{"formula": "BiSb3Te6", "sg": "R3m", "xc": "derived from AMSET without the carriers' screening of phonons (r2SCAN's bands fitted to HSE06's, with spin-orbit coupling), and from the phonons' Boltzmann equation (r2SCAN+rVV10)", "peak figure of merit with electrons at 300 K for the calculated lattice": 0.154}
{"formula": "CaC4O4", "sg": "I4/mcm", "xc": "HSE06", "computed least direct gap [eV]": 3.92}
{"formula": "Bi2ZnK4", "sg": "C2221", "xc": "r2SCAN", "computed band gap [eV]": 0.88}
{"formula": "Au4MgSc3", "sg": "R-3m", "case": "(11-20) surface", "xc": "r2SCAN", "surface energy [J/m2]": 1.18}